Calculated properties

compound, space group, case, functional, remark, result, experiment
Sc6SeTe8, "P3m1, no. 156", (0001)-plane biaxial strain: +2%, r²SCAN+rVV10, -, average volume per atom 30.3 Å³ per atom, -
WPS5, C2/c, -, HSE06, -, formation energy per atom -0.18 eV atom⁻¹, -
Cu2Au3, "P-3m1, no. 164", +3.6% strain applied along the [11-20] axis, PBEsol, doubtful, E_strained − E_unstrained -1.044 meV per atom, -
In4Ta2O11, P-1, -, SevenNet-0 (machine-learned potential), without LO-TO splitting, highest optical phonon frequency at Γ 843 1/cm, -
C6H8N2, "P21/c, no. 14", P = 4.5 GPa, r²SCAN+D3(BJ), -, cell parameter a 5.016 Å; lattice parameter b 4.610 Å; unit-cell parameter c 10.16 Å; ρ_calc 1.592 g cm⁻³; avg. NN distance r_NN 1.147 Å; minimum distance from N to its nearest neighbors 1.327 Å, -
Al6Ba4O12Te, "I-43m, no. 217", -, WC, doubtful: it includes the strain energy of another functional's geometry, formation energy per atom -2.96 eV atom⁻¹, -
CoCrCaC2, "I-4m2, no. 119", "spiral order, spins rotating in 120° steps", LDA, "doubtful: the run may have ended in a false, metastable or unconverged electronic or spin state", net magnetic moment μ 0.00 μB per atom, -
CrPt, Pmma, -3% biaxial strain in the (001) plane, PBEsol, -, average DOS within approximately ±0.4 eV of the Fermi level 0.782 states/eV per atom; highest spin magnetic moment among all atomic sites 1.104 μ_B; E_strained − E_unstrained 41.55 meV per atom; mean in-plane stress (negative in compression) -17.73 GPa, "unstrained CrPt (CuAuI type, P4/mmm): ordered moment = 2.24 μB (for Cr, 300 K, atomically ordered)"
Pt4TaS7Se3, "P3m1, no. 156", applied [1-100]–[0001] shear of +6.75%, rev-vdW-DF2, -, average DOS within approximately ±0.4 eV of the Fermi level 0.252 states/eV per atom; E_strained − E_unstrained 2.719 meV per atom; stress in shear -0.164 GPa, -
TaRuCo2, I4/mmm, -0.8% biaxial strain in the (001) plane, r²SCAN, -, average DOS within approximately ±0.2 eV of the Fermi level 0.706 states/eV per atom; Fermi-surface average of v_F 3.370 10⁵ m/s; E_strained − E_unstrained 2.617 meV per atom; mean in-plane stress (negative in compression) -4.029 GPa, -
Fe3CrS4, "P-43m, no. 215", -, PBEsol+DMFT, -, maximum PM-phase persistent d-shell moment 1.028 μ_B; maximum equal-time d-shell moment 2.066 μ_B; QP mass enhancement 2.171, -
Ga2GeO, "I-42d, no. 122", -, SevenNet-l3i5 (machine-learned potential), doubtful: it relaxed to a cell whose proportions differ from the given one's by over 8%, average volume per atom 17.6 Å³ per atom, -
Y3CoZn2, P4/mmm, at 2 GPa, PBEsol, -, average volume per atom 19.9 Å³ per atom, -
C6Br6, "P21/c, no. 14", "(100) in-plane biaxial strain of +1.5%, no out-of-plane cell relaxation", r²SCAN+D3(BJ)-ATM+SOC, -, computed band-gap energy 2.76 eV, -
Ga4Fe5Mn, "P4/mmm, no. 123", applied [100]–[001] shear of +3.38%, HSE06, -, average DOS within approximately ±0.2 eV of the Fermi level 0.263 states/eV per atom; spin polarization near the Fermi level -13.00 %; highest spin magnetic moment among all atomic sites 4.016 μ_B; E_strained − E_unstrained 11.14 meV per atom; stress in shear 1.308 GPa, -
Co4LaB, "P6/mmm, no. 191", non-spin-polarized, PBEsol, -, average volume per atom 12.2 Å³ per atom, -
TiPt2Al5, I4/mmm, -, BEEF-vdW, -, average volume per atom 15.5 Å³ per atom, -
Co2Pd3Ru, "P3m1, no. 156", -, PBEsol+DMFT, -, maximum PM-phase persistent d-shell moment 1.591 μ_B; maximum equal-time d-shell moment 1.915 μ_B; QP mass enhancement 2.987, -
In2AgSc, "Fm-3m, no. 225", -, r²SCAN, -, cell parameter a 6.975 Å; ρ_calc 7.487 g cm⁻³; avg. NN distance r_NN 3.020 Å, -
1T-HfS2, P-3m1, "+2% uniaxial strain along [0001], other dimensions held", CHGNet 0.3.0+D3(BJ) (machine-learned potential), -, E_strained − E_unstrained 0.863 meV per atom; σ_uniaxial (tensile > 0) 0.608 GPa, -
MgRaAsH, "P3m1, no. 156", -, WC, -, directional harmonic mean hole mass ⟨1/m_h*⟩⁻¹ 0.766 mₑ, -
Bi2Ga5AsSb2, "I-4m2, no. 119", -, PET-OMat-S (machine-learned potential), -, formation energy per atom -0.08 eV atom⁻¹, -
Hg5CdS2Te4, "P3m1, no. 156", -, PBEsol, -, lowest optical-branch frequency at the BZ center (negative for an imaginary mode) 15.05 1/cm, -
Au3Ni3Mo2, "Pmmn, no. 59", -, EAM (force field), doubtful: it relaxed to a cell whose proportions differ from the given one's by over 8%, lowest optical-branch frequency at the BZ center (negative for an imaginary mode) 46.35 1/cm, -